Calculated properties

According to PBEsol, MgZnSe2 (R3m) has a harmonic average of the effective mass of holes over crystal directions of 0.297 m₀, a Hill shear modulus of 19.94 GPa, a VRH Young's modulus of 53.41 GPa, a c11 of 87.79 GPa and a c12 of 40.85 GPa.
At the PBEsol level, orthorhombic In4Al4Sb7As (Fmm2) shows a harmonic average of the effective mass of holes over crystal directions of 0.079 m₀ and an excess enthalpy over a mechanical mixture of Fmm2 In8Sb7As and Fmm2 Al8Sb7As of 7.777 meV per atom.
According to rev-vdW-DF2, a 2D slab of orthorhombic SnGeSe2 (Pmc21) (3 layers) has a harmonic average of the effective mass of holes over crystal directions of 0.269 m₀.
At the PBEsol level, rhombohedral SnTiBiNaO6 (R3) shows a harmonic average of the effective mass of holes over crystal directions of 1.477 m₀, a Hill shear modulus of 68.14 GPa, a VRH Young's modulus of 176.3 GPa, a c11 of 259.2 GPa, a c12 of 131.0 GPa and a c13 of 82.75 GPa.
At the rev-vdW-DF2 level, trigonal CdH2O2 (P-3m1) shows a harmonic average of the effective mass of holes over crystal directions of 1.176 m₀.
At the PBEsol level, orthorhombic Sn4SrBa3O12 (Pmm2) (remark: doubtful) shows a harmonic average of the effective mass of holes over crystal directions of 1.103 m₀.
According to PBE+D3(BJ), monoclinic GaInAl2TeSe3 (Cm) has a harmonic average of the effective mass of holes over crystal directions of 0.290 m₀, a Hill shear modulus of 16.28 GPa, a VRH Young's modulus of 40.86 GPa, a maximum zone-centre phonon frequency ω_max of the modelled cell of 369.8 1/cm and an excess enthalpy over a mechanical mixture of Cm In3GaTeSe3 and Cm Al3GaTeSe3 of -9.376 meV per atom.
At the vdW-DF-cx level, monoclinic Hf3S5Se (Cm) shows a harmonic average of the effective mass of holes over crystal directions of 0.566 m₀.
At the r2SCAN+rVV10 level, monoclinic Bi2Sb2SeSTe4 (Cm) shows a harmonic average of the effective mass of holes over crystal directions of 0.417 m₀.
At the rVV10 level, a 2D slab of orthorhombic Ge2SSe (Pmc21) (2 layers) shows a harmonic average of the effective mass of holes over crystal directions of 0.587 m₀.
At the LDA level, orthorhombic Al2Sc2YN5 (Immm) shows a harmonic average of the effective mass of holes over crystal directions of 0.396 m₀.
At the r²SCAN level, monoclinic Hg3CdZn2Te6 (Cm) shows a harmonic average of the effective mass of holes over crystal directions of 0.113 m₀ and an excess enthalpy over a mechanical mixture of Cm ZnHgTe2 and Cm CdHgTe2 of 7.725 meV per atom.